Calculated properties

Q: What does r²SCAN on HSE06 geometries give for a substitutional oxygen impurity at the nitrogen site next to a substitutional carbon impurity at the boron site (ON–CB) in c-BN (charge -1, spin 1/2, about Cs symmetry, nucleus: N with 3 B at 1.48 to 1.49 Å, 2.32 Å from the atom with the most spin) (remark: in a test radical the isotropic part was over 25% off the all-electron value)?
A: The isotropic ¹⁴N hyperfine coupling a is 32.7 MHz and the axial ¹⁴N hyperfine coupling b (A∥ = a + 2b) is 4.51 MHz.

Task: estimate the PBEsol on HSE06 geometries result for Sc on Al's site next to Zr on Al's site in wurtzite AlN (P63mc) (charge -1, spin 1, about Cs symmetry, nucleus: N with 2 Al at 1.80 Å, 1 Zr at 2.09 Å and 1 Sc at 2.12 Å, 2.09 Å from the atom with the most spin).
Answer: isotropic ¹⁴N hyperfine coupling a -2.31 MHz, axial ¹⁴N hyperfine coupling b (A∥ = a + 2b) -0.64 MHz and net spin on the atom (in its Voronoi cell) 0.089 electrons